crystal, functional, remark, result
"glassy silicon-carbon-hydrogen (29 at.% Si, 42 at.% C and 29 at.% H, ρ = 2.034 g/cm³)", r2SCAN+rVV10, a learned potential made the glass, Young's modulus 138 GPa; mean bond length 1.873 Å; formation energy 0.0928 eV/atom; pressure -3.3 GPa
amorphous Si57H43 at 2.019 g/cm³, r2SCAN+rVV10, a learned potential made the glass, Young's modulus 70.1 GPa; mean coordination 3.99; mean bond length 2.319 Å; formation energy 0.194 eV/atom; pressure 4.5 GPa
"glassy silicon-carbon-hydrogen (53 at.% Si, 40 at.% C and 7 at.% H, ρ = 2.543 g/cm³)", r2SCAN+rVV10, a learned potential made the glass, Young's modulus 205 GPa; mean bond length 1.982 Å; formation energy 0.178 eV/atom; pressure -6.4 GPa
"glassy carbon-hydrogen (59 at.% C and 41 at.% H, ρ = 1.643 g/cm³)", r2SCAN+rVV10, a learned potential made the glass, Young's modulus 87.8 GPa; mean coordination 3.29; mean bond length 1.452 Å; formation energy 0.130 eV/atom; pressure 2.8 GPa